First-principles data

We ran DFT-PBE on Ag₆GaIn (P4/mmm, No. 123) and found that its density of states within about 0.4 eV of the Fermi level is 0.295 states/eV per atom.
When Ba₂CaNb₄O₁₂Sr (I4/mmm, No. 139) is calculated with DFT-PBEsol, the density of states within about 0.4 eV of the Fermi level is 0.241 states/eV per atom and the energy of mixing from BaSrNb2O6 and BaCaNb2O6 in the P4/mmm structure is 0.443 meV/atom.
When α-titanium is calculated with DFT-PBEsol, the density of states within about 0.4 eV of the Fermi level is 1.209 states/eV per atom.
When Al6N5P (P3m1) is calculated with revPBE, the density of states within about 0.4 eV of the Fermi level is 0.077 states/eV per atom.
We ran DFT-r2SCAN on a neutral vacant Ga site in θ-CuGa₂ (P4/mmm, No. 123) (24 atoms per supercell) and found that its density of states within about 0.4 eV of the Fermi level is 0.295 states/eV per atom.
When O substituting for N (site 2 of 2) in N₃NbTa₅ (Cm, No. 8) (1/9 substitution) is calculated with DFT-PBE, the density of states within about 0.4 eV of the Fermi level is 0.417 states/eV per atom.
We ran DFT-r2SCAN on Ti3Ni3Al2 (Pm) and found that its density of states within about 0.4 eV of the Fermi level is 0.875 states/eV per atom.
We ran DFT-PBE on a neutral vacant S site in a sheet of vanadium disulfide (VS₂) (36 atoms per supercell) and found that its density of states within about 0.4 eV of the Fermi level is 0.547 states/eV per atom.
We ran DFT-PBEsol on Hf substituting for Lu in LuN (I4/mmm) (under -0.8% of biaxial strain in the (001) plane, 25% Hf) (remark: doubtful) and found that its density of states within about 0.4 eV of the Fermi level is 0.138 states/eV per atom.
When Ge₃Mo₈Si₃V₂ (C2, No. 5) is calculated with r²SCAN+rVV10, the density of states within about 0.4 eV of the Fermi level is 0.592 states/eV per atom.
We ran DFT-PBE on CdPbSe2 (P4/mmm) and found that its density of states within about 0.4 eV of the Fermi level is 0.161 states/eV per atom, its shear modulus (Hill average) is 24.56 GPa, its Young's modulus (Hill average) is 63.42 GPa, its energy of mixing from PbSe and CdSe in the Fm-3m structure is 46.73 meV/atom, its Poisson's ratio (Hill average) is 0.291 and its longitudinal speed of sound in a polycrystal is 3.367 km/s.
When Zr substituting for Ti (site 2 of 2) in Ti5CoIn2N2 (I4/mmm) (5% Zr) is calculated with DFT-r2SCAN (remark: not the ground state), the density of states within about 0.4 eV of the Fermi level is 0.707 states/eV per atom, the spin polarisation near the Fermi level is -14.95 %, the net spin moment of the cell is 10.6 μB and the largest spin moment on one atom is 1.359 μB.
When Nb₂SSe₇W₂ (Pm, No. 6) is calculated with r²SCAN+D3(BJ) (remark: doubtful), the density of states within about 0.4 eV of the Fermi level is 0.349 states/eV per atom.
When Ni2GeSi (Pmc21) is calculated with LDA (VWN), the density of states within about 0.4 eV of the Fermi level is 0.290 states/eV per atom.
We ran DFT-PBEsol on Sn substituting for In in alpha′-Ag3In (Pm-3m) (1 in 8) (remark: doubtful) and found that its density of states within about 0.4 eV of the Fermi level is 0.315 states/eV per atom.
We ran DFT-r2SCAN on Cd substituting for In (next to 3 As and 3 P) in AsIn₃P₂ (P3̄m1, No. 164) (8.33% Cd substitution) and found that its density of states within about 0.4 eV of the Fermi level is 0.461 states/eV per atom.
We ran DFT-PBEsol on Cd substituting for In (site 3 of 6) in In2NAs (P3m1) (5.56% Cd) and found that its density of states within about 0.4 eV of the Fermi level is 0.138 states/eV per atom.
When FeNiB2 (I-4m2) is calculated with DFT-PBEsol, the density of states within about 0.4 eV of the Fermi level is 0.550 states/eV per atom, the spin polarisation near the Fermi level is -40.73 % and the largest spin moment on one atom is 0.909 μB.
When a neutral O interstitial in Zr2Ti2Si3Ge (P1) (32-atom cell) is calculated with DFT-PBEsol, the density of states within about 0.4 eV of the Fermi level is 0.425 states/eV per atom.
When Au₄Pt (R3̄m, No. 166) is calculated with rev-vdW-DF2, the density of states within about 0.4 eV of the Fermi level is 0.369 states/eV per atom.
When C substituting for N (next to 1 Ti and 5 Zr) in N₅Ti₃Zr₂ (I4/mmm, No. 139) (20% C substitution) is calculated with DFT (LDA), the density of states within about 0.4 eV of the Fermi level is 0.397 states/eV per atom.
When neutral S on the Se site (site 1 of 4) in NbS₄Se₄W₃ (Pm, No. 6) (24 atoms per supercell) is calculated with DFT (LDA) (remark: doubtful), the density of states within about 0.4 eV of the Fermi level is 0.251 states/eV per atom.
We ran DFT-r2SCAN on a neutral interstitial H atom in 1T-iron(II) iodide (27 atoms per supercell) and found that its density of states within about 0.4 eV of the Fermi level is 0.732 states/eV per atom, its spin polarisation near the Fermi level is -99.88 %, its net spin moment of the cell is 35 μB and its largest spin moment on one atom is 3.533 μB.
We ran DFT-r2SCAN on Co substituting for Si (site 6 of 9) in SnGeCSi9 (Cm) (5.56% Co) and found that its density of states within about 0.4 eV of the Fermi level is 0.196 states/eV per atom.